First-principles data

Task: estimate the PET-MAD-S 1.6 (machine-learned potential) result for ordered W₃Ga₀.₅Al₀.₅ [Pm3̄] (+2.4% strain applied along the [110] axis).
Answer: total energy per atom referenced to zero strain 7.723 meV atom⁻¹ and uniaxial stress σ (positive in tension) 6.714 GPa